Computed values

| Compound | Symmetry | Method | Result |
|---|---|---|---|
| NaAg₂CuCl₆ | P1, No. 1 | r²SCAN+U | EFG Vzz (Na) -0.47 ×10²¹ V/m²; asymmetry parameter of the electric field gradient at Na 0.38; Na quadrupolar coupling constant CQ (absolute value) 1.18 MHz; highest NQR transition frequency for Na 0.605 MHz; EFG Vzz (Cu) -13.7 ×10²¹ V/m²; asymmetry parameter of the electric field gradient at Cu 0.02 |
| Ca2Pd3 | Immm | r²SCAN | EFG Vzz (Ca) -2.09 ×10²¹ V/m²; asymmetry parameter of the electric field gradient at Ca 0.35; Ca quadrupolar coupling constant CQ (absolute value) 2.06 MHz; highest NQR transition frequency for Ca 0.436 MHz |